Calculated properties

With PET-OMat-S (machine-learned potential), we obtain for the (0 0 1) facet of rock-salt tin(II) telluride (slab thickness = 9.4 Å) an E_surf of 0.2 J/m^2.
Calculations on the (11-20) facet of AuGeSc (P6_3mc) (slab thickness = 6.5 Å) with DFT-PBE yield an E_surf of 1.3 J/m^2.